A15 Nb3Ir, substitutional Ga on the Ir site, Ga doping level: 6.25% / r2SCAN meta-GGA / density of electronic states g(E) within roughly 0.4 eV on either side of the Fermi level 0.673 states/eV per atom
SrAu2Al2, (100) film, about 9 Å thick (on the ordered crystal's own axes), with In for the outermost Al / HISS+SOC / calculated band-gap energy 0.00 eV